Calculated properties

Within r²SCAN, CoPdNi2Si4 (Pm) (+3% biaxial strain in the (001) plane) is found to have a unit-cell edge length a of 5.450 Å, a b-axis lattice constant of 3.357 Å, a unit cell dimension c of 5.653 Å, a density of 6.343 g/cm³, a mean nearest-neighbour distance of 2.301 Å and a smallest first-neighbour distance of silicon of 2.246 Å. SiV (P2₁3) was studied in PET-OMat-S (machine-learned potential), where its mean atomic volume equals 13.4 Å3/atom.